Calculations on Ge6S2SeTe3 (space group No. 12) with r2SCAN0 (remark: doubtful) yield a calculated bandgap energy of 1.14 eV.
Calculations on Pt2Ni3Al5 (space group P2/m) (-2.4% uniaxial strain along [001]) with DFT-PBEsol yield an atomic volume of 12.8 Å^3/atom.
With hybrid DFT (HSE06), we obtain for Nb10Pb7 (space group No. 162) an elastic tensor component C33 of 154.4 GPa, an elastic tensor component C44 of 58.87 GPa, an isotropic Poisson ratio (VRH) of 0.315, a vL (polycrystal) of 4.061 km s⁻¹, a speed of sound (shear waves, polycrystal) of 2.110 km s⁻¹ and a Debye temperature (elastic) of 255.5 K.
Calculations on AgNi3SbSn2 (space group No. 8) with DFT (r2SCAN) yield a formation energy of -0.07 eV atom⁻¹.
Calculations on Cl6CsV (space group No. 216) with DFT (r2SCAN) yield a formation energy of -1.51 eV atom⁻¹.
With DFT (LDA), we obtain for ordered TiFeRhGa0.5Al0.5 (space group No. 115) (+2.25% shear, axes [100] and [001]) a calculated bandgap energy of 0.00 eV.
With BEEF-vdW, we obtain for Ag2CuO4P (space group No. 1) a reciprocal of the direction-averaged inverse hole effective mass of 2.695 m0.
With hybrid DFT (HSE06), we obtain for wurtzite MgTe (+3.6% shear, axes [1-100] and [11-20]) a calculated Eg^dir of 3.228 eV, a reciprocal of the direction-averaged inverse hole effective mass of 0.551 m0, a strain energy per atom of 1.753 meV atom⁻¹ and a shear stress component of 0.464 GPa. When unstrained MgTe (β, wurtzite, P63mc) is measured, the band gap is 3.49 eV (direct).
With N12, we obtain for CaPdGa (space group P21/c) a mean density of states in a window of roughly ±0.4 eV centred on EF of 0.431 states/eV per atom.
With DFT-PBEsol, we obtain for HfS4V (space group No. 82) (antiferromagnetic order between adjacent (110) planes) a max. atomic spin moment ms of 0.752 μ_B and a relative energy vs. FM start of 17.52 meV per V atom.
With SevenNet-l3i5+D3(BJ) (machine-learned potential), we obtain for ordered Sn0.5Si0.25Ge0.25O2 (space group No. 119) (remark: without LO-TO splitting) a highest Γ-point phonon frequency of 954 cm^-1.
With DFT (r2SCAN), we obtain for FeGaIrPt (space group No. 216) (in the unit cell of FeIrNiGa) a net spin moment of 0.89 Bohr magnetons per atom.
With r2SCAN+D3(BJ), we obtain for C30H15IN9 (space group No. 1) (at a pressure of 3 GPa) (remark: doubtful: the cell isn't fully relaxed) a max. atomic spin moment ms of 0.084 μ_B.
Calculations on a 2D slab of Cl2NbSe2 (uniaxial strain εyy = -1%, y in-plane and ⊥ shortest lattice vector) with DFT (LDA) yield a calculated bandgap energy of 1.15 eV.
With PET-OMAD-S (machine-learned potential), we obtain for HfGa12 (space group Fm-3m) a formation energy of 0.34 eV atom⁻¹.
Calculations on Br5Pb4Sb (space group No. 12) (in the unit cell of Ba4SbBr5) with hybrid DFT (HSE06) yield an effective mass of electrons of 0.52 m0.